single-atom Pt adsorbate on free-standing penta-PdSe2 monolayer
functional: r2SCAN+rVV10
remark: the same atoms are lower as another defect; depends on the cell's size; not checked against measurements
formation energy when neutral (from fcc Pt): 1.94 eV

interstitial hydrogen in amorphous indium tungsten oxide (In:W = 14:1), mean over samples
functional: hybrid DFT (HSE06)
remark: a learned potential made the glass; not checked against measurements; the RPA puts such levels lower in energy; single trapped electrons weren't searched, and may be lower in hybrids
transition level below conduction band (+1/-1, between each charge's most stable site, counting only the hydride at -1): -1.20 eV

oxygen vacancy with added hydrogen near the interface between HfO2 and (001) germanium, 0.4 Å into the amorphous HfO2 from interface 1, the upper (001) face of Ge against HfO2
functional: DFT (r2SCAN)
remark: one site in one model; includes a wider rearrangement of the stack; the carrier is trapped on other atoms nearby; the passivant doesn't stay bonded at the defect; not checked against measurements
binding energy (positive if bound) relative to a free H atom (charge +1 before and after): 3.65 eV

reaction 2 MoOCl4(g) + 9/2 H2(g) + NH3(g) → Mo2N(s) + 8 HCl(g) + 2 H2O(g)
functional: rev-vdW-DF2
remark: this method missed its lab check, putting depositions too far uphill
electronic reaction energy: 1.30 eV
reaction free energy with each gas at 1 bar (200 °C): -0.48 eV
reaction free energy with each gas at 1 bar (300 °C): -0.86 eV
reaction free energy with each gas at 1 bar (400 °C): -1.24 eV

bare Ta(110) surface, ordered monolayer of the alkyne C14H26 (R-C≡CH → RCC* + ½ H2, R = dodecyl), 3.72 molecules per nm², 2 per cell
functional: optB88-vdW on rev-vdW-DF2 geometries
remark: not checked against measurements; noisy by about 0.05 eV
work function of the uncoated surface: 4.99 eV

vacant O site near the interface of SiO2 on 4H-SiC (0001) and (000-1), 5.6 Å into the amorphous SiO2 from interface 2, the C face, (000-1), of 4H-SiC against SiO2, total charge 0, reaction: Si-Si + a free H atom → Si• + H-Si, or a bridge of H
functional: r2SCAN+rVV10 + transition-state theory with a kT/h prefactor
remark: one path at one site in one model; not checked against measurements
log10 of the zero-point-corrected reverse rate per second (at 125 °C): 0.2
log10 of the zero-point-corrected reverse rate per second (at 400 °C): 5.6

regular Al atom (as a self-trapping site) near the interface of amorphous Al2O3 on amorphous InGa3Zn2O8, 1.9 Å into the amorphous Al2O3 from interface 2, at a site bonded to 4 O
functional: TASK
remark: one site in one model; shallow levels aren't counted
stable charge across the gap of amorphous InGa3Zn2O8: 0.00 e

reaction Ru(CH3C(CH)CHC(CH2)CH3)* → Ru* + CH3C(CH)CHC(CH2)CH3* on Ru(10-15) precovered with 13.3 O per nm², 1.35 nm² cell
functional: rev-vdW-DF2
remark: this method missed its lab check on clean surfaces' barriers; the layer rearranges into a higher form than its reference, and a lower one may exist; the search may have missed a lower arrangement of the layer
activation barrier from the adsorbed reactant: 4.97 eV
reverse activation barrier from the separately adsorbed products: 4.47 eV

gas-phase Ir(hfac)(CO)2 + SiH2Cl2 oxidative addition yielding Ir(SiH2Cl)(hfac)Cl(CO)2, hfac: hexafluoroacetylacetonate
functional: ωB97X-D3(BJ)
activation entropy at 298 K and 1 bar (from separated reactants, singlet path): -176.6 J/(mol K)
zero-point contribution to the activation enthalpy (from separated reactants, singlet path): 0.9 kJ/mol

aqueous MoO2(OH)-OMoO2OH + HF2⁻ reaction (Mo–O cleavage, MoO3 cluster model), 2 further explicit waters, etchant at 1 mol/L, a path on which the metal first binds the new group
functional: ωB97M-V/SMD//B3LYP-D4
remark: this method missed its lab check; includes the metal's uptake of water; the metal may hold too few waters; forms with a further bridge, which can be much lower, were left out
Gibbs energy of the reactant complex relative to the separated reactants (25 °C): -18.4 kJ/mol
Gibbs energy of the first transition state relative to the separated reactants (Mo-F forms, 25 °C): -12.0 kJ/mol
Gibbs energy of the first intermediate relative to the separated reactants (with the bond whole and a new group other than water on the metal, 25 °C): -37.6 kJ/mol
Gibbs energy of the second transition state relative to the separated reactants (Mo-F forms and H transfer, 25 °C): -21.9 kJ/mol
Gibbs energy of the second intermediate relative to the separated reactants (with the bond whole and a new group other than water on the metal, 25 °C): -40.3 kJ/mol
Gibbs energy of the third transition state relative to the separated reactants (H transfer, 25 °C): -27.2 kJ/mol

amorphous ternary oxide containing indium and zinc in a mole ratio of 1 to 3, O atom (bonded to 1 In and 3 Zn at 1.90 to 2.16 Å), defect-free, quenched sample 7
functional: r2SCAN with semicore states
remark: such values missed their lab check; a learned potential made the glass
quadrupole coupling C_Q of ¹⁷O: 3.53 MHz

hydroxylated bixbyite Y2O3(111) substrate with 3.1 × 10¹⁴ bridging OH groups/cm², surface O atom (bonded to 3 Y, and to Al of the adsorbate; 0.3 Å below the adsorbate-free surface's top heavy atom) beside the adsorbed product of the step O-H* + AlMe3 → O-AlMe2* + CH4, coverage 0.52 per nm²
functional: r2SCAN+rVV10
remark: the product may have lower forms
shortest bond length O-Y: 2.27 Å
longest bond length O-Y: 2.42 Å
bond length O-Al (to the adsorbate): 1.79 Å

amorphous Ga-Zn oxide (Ga:Zn = 5:1), Ga atom (bonded to 4 O; 3.88 Å from the defect) at an O vacancy holding one H (charge +1; as H on metal; the missing O was bonded to 2 Ga and 1 Zn; nearest metals Ga at 1.7 Å, Zn at 2.0 Å, Ga at 2.5 Å, Ga at 2.8 Å and Ga at 3.2 Å)
functional: DFT (r2SCAN)
remark: not checked against measurements; a learned potential made the glass; without the cell's charged background, about 0.2 eV higher per unit of positive charge; with the core hole its sign may differ
initial-state Ga 1s binding-energy shift (relative to its element's mean in the defect-free film): 0.42 eV
initial-state Ga 1s binding-energy shift (relative to the same atom without the defect): 0.05 eV

amorphous ternary oxide containing gallium and zinc in a mole ratio of 1 to 2, Zn atom (bonded to 4 O; 3.32 Å from the defect) at an O vacancy holding one H (charge -1; as H on metal; the missing O was bonded to 1 Ga and 2 Zn; nearest metals Zn at 1.4 Å, Ga at 1.6 Å, Zn at 2.3 Å, Zn at 3.2 Å and Zn at 3.3 Å)
functional: DFT (r2SCAN)
remark: such values missed their lab check; a learned potential made the glass; metals trap two of the electrons, and in HSE06 such forms are almost never as stable as charge +1; the sign means little, as η is near 1
quadrupole coupling C_Q of ⁶⁷Zn: -18.2 MHz
field-gradient asymmetry η: 0.91

titanium (Ti) [#194], freestanding 1.78-nm-thick (10-10)-oriented thin film, 14 atomic layers, both faces Ti-terminated and cut 0.85 Å above the next layer
functional: DFT (r2SCAN)
remark: this method missed its lab check on elements' work functions; magnetic here, unlike the bulk, perhaps spuriously; the density wasn't fully converged
work function: 4.02 eV

c-boron nitride, C–C complex (CB–CB), in its lowest form at each charge
functional: DFT (r2SCAN)
remark: the pair may not be bound; not checked against measurements
lowest principal value of the elastic dipole (positive if it expands the crystal) (charge +2, Fermi level at the valence band top): -4.9 eV
middle principal value of the elastic dipole (positive if it expands the crystal) (charge +2, Fermi level at the valence band top): -4.3 eV
highest principal value of the elastic dipole (positive if it expands the crystal) (charge +2, Fermi level at the valence band top): -3.8 eV